[DFT-r2SCAN] amorphous In-Zn oxide (In:Zn = 1:2), Zn atom (bonded to 4 O; 3.46 Å from the defect) at interstitial H (charge -1; as a hydroxyl; nearest metals Zn at 2.2 Å, Zn at 2.5 Å, Zn at 2.6 Å, In at 2.8 Å and In at 2.9 Å) (remark: not checked against measurements; a learned potential made the glass; it may ionize in a larger cell; metals trap two of the electrons, and in HSE06 such forms are almost never as stable as charge +1; without the cell's charged background, about 0.2 eV higher per unit of positive charge; with the core hole its sign may differ): Zn 1s binding energy shift in the initial-state approximation, relative to the Zn mean in the pristine film = -0.05 eV, Zn 1s binding energy shift in the initial-state approximation, relative to the same atom without the defect = 0.13 eV
[RPBE on r2SCAN geometries] Pd on Ti's site in amorphous TiB2, mean over sites (remark: not checked against measurements; a learned potential made the glass; some hops differ from the host atom's; sites were chosen for an easy hop of the host's atom): binding energy to a neighboring Ti vacancy (positive = attractive) = 0.05 eV